Calculated properties

Within DFT (r2SCAN), YTl$_{2}$ in Imma is found to have a net spin moment of 0.00 μB/atom.